Formula, Space group, System, Functional, Remark, Result, experiment
FeIrNi2, Pmm2, +1% [010] uniaxial strain, DFT-PBE, -, lattice constant a 3.606 Å; lattice constant b 3.716 Å; lattice constant c 7.260 Å; density 12.47 g/cm³; mean distance to the nearest neighbour 2.522 Å; shortest distance from Ir to its first shell of neighbours 2.555 Å, -
platinum, Fm-3m, at 6 GPa, DFT-PBEsol, -, calculated band gap 0.00 eV, "Pt (Fm-3m) at ambient pressure: band gap 0 eV (a metal, no gap)"
LiZn2Tl, I4/mmm, -, DFT (r2SCAN), -, density of states within about 0.2 eV of the Fermi level 0.304 states/eV per atom; mean Fermi velocity 11.58 10⁵ m/s, -
BeCd2O3, Imm2, -, MACE-MPA-0 (machine-learned potential), without LO-TO splitting, highest zone-center phonon frequency 702 cm-1, -
ScTa, P4/mmm, -, AM05, -, volume 19.5 Å³/atom, -
WCoGe2Si2, P4/mmm, -, DFT (LDA), doubtful: it includes the strain energy of another functional's geometry, formation energy -0.10 eV/atom, -
VSnS4, -, "ultrathin sheet, uniaxial strain of -2% in the sheet plane, transverse to the shortest primitive vector", DFT-PBE, -, net magnetic moment 0.12 μB/atom, -
aluminum nitride, -, "ultrathin sheet, uniaxial ε = -1.6% along the shortest lattice translation", PBE0@PBE, -, calculated band gap 4.84 eV, -
Zn2AsI, R3m, +2% equibiaxial strain in (0001), HSE06@PBE, -, calculated band gap 1.13 eV, -
Co3NiSi8, I4/mmm, -, DFT-PBEsol, -, density of states within about 0.4 eV of the Fermi level 0.262 states/eV per atom, -
HfSnS4, -, ultrathin sheet, DFT (LDA), -, calculated smallest direct gap 0.903 eV, -
Na3AgO, Pm-3m, -0.8% equibiaxial strain in (001), HSE06@PBE, -, calculated smallest direct gap 1.381 eV, -